Calculated properties

Fe8Co2Si (C2/m, no. 12) / r2SCAN+rVV10 / N(E) within ~0.4 eV of EF: 0.508 states/eV per atom / spin polarisation near the Fermi level: -37.09 % / maximum atom-resolved spin moment: 2.816 Bohr magnetons
L12 TiAl3 (Pm-3m, no. 221), (111) facet, 9.1 Å thick film / r2SCAN meta-GGA / γ_surf: 1.10 J/m²
HfTaN (P4/nmm, no. 129), Bi_Ta, 1 out of 8 / r2SCAN+SOC (remark: doubtful: it includes the strain energy of another functional's geometry) / substitution energy E_sub: 3.39 eV
IrNi3Se8, sheet / DFT (PBEsol) / N(E) within ~0.4 eV of EF: 0.514 states/eV per atom
Ru3Co2Ni (P3m1, no. 156), (11-20) facet, 3.9 Å thick film / MACE-MPA-0 (machine-learned potential) / γ_surf: 2.62 J/m²
Co2CuSi2 (P4/mbm, no. 127), Ga_Si, 1 out of 12 / DFT (PBEsol) / N(E) within ~0.4 eV of EF: 0.361 states/eV per atom
BaAu2Ga2 (I4/mmm, no. 139) / HSE06 hybrid DFT (remark: doubtful: it includes the strain energy of another functional's geometry) / E_form: -0.56 eV/atom
HgZn2S3 (P3m1) / DFT-LDA / minimum optical phonon frequency ω_min at the Γ point (imaginary modes negative): 27.55 cm⁻¹
marcasite-type RuN2, C_N, x_C = 12.5% / r2SCAN meta-GGA / N(E) within ~0.4 eV of EF: 0.360 states/eV per atom
Ti2V3Fe (R-3m, no. 166), neutral Ti_V, 24 atoms/cell / r2SCAN meta-GGA / average outward displacement of the defect's nearest neighbors: 0.027 Å / maximum atomic displacement in the host lattice: 0.041 Å
Sn8GeSi7 (P-4, no. 81), As_Sn (site 2 of 4), 1 out of 16 / r2SCAN+rVV10 (remark: doubtful) / substitution energy E_sub: 0.26 eV
Sc6TaO12 (R-3, no. 148), (10-11) facet, 11.8 Å thick film / GAM / N(E) within ~0.2 eV of EF: 0.499 states/eV per atom
Nb2MoRu (Fm-3m), Fe substituting for Mo, 1 in 8 / r2SCAN meta-GGA / cell parameter a: 6.361 Å / mean dopant–neighbour distance over the 8 closest atoms: 2.740 Å / volume change per atom: -0.639 %
Pt7ZnSi2 (I4/mmm, no. 139) / MACE-MPA-0 (machine-learned potential) / G_VRH: 61.27 GPa / E_VRH: 166.1 GPa / single-crystal elastic constant C11: 262.4 GPa / single-crystal elastic constant C12: 170.7 GPa / single-crystal elastic constant C13: 152.5 GPa / single-crystal elastic constant C33: 252.3 GPa
HfPt2Cu, (100) slab, ~8 Å slab cut parallel to the {110} planes of the tetragonal parent structure / r2SCAN meta-GGA / work function φ: 4.69 eV
Ti3TaAl4 (C2/m, no. 12), neutral Ti_Al (site 2 of 2), 32 atoms/cell / HSE06 hybrid DFT / N(E) within ~0.4 eV of EF: 0.558 states/eV per atom